compound & symmetry & case & theory & result \\
\hline
BiBa$_2$SbI$_2$ & P$\bar{4}$m2 & - & r2SCAN+rVV10 & electric field gradient V$_{zz}$ at the Bi site -144.61 10²¹ V/m²; EFG asymmetry parameter η at Bi 0.00; highest nuclear quadrupole resonance frequency of ²⁰⁹Bi 245.9 MHz \\
Bi$_2$PbO$_4$ & R$\bar{3}$m & element: Bi & PBE & electric field gradient V$_{zz}$ at the Bi site -50.59 10²¹ V/m²; EFG asymmetry parameter η at Bi 0.00; C$_Q$(²⁰⁹Bi) 516.26 MHz; highest nuclear quadrupole resonance frequency of ²⁰⁹Bi 86.04 MHz \\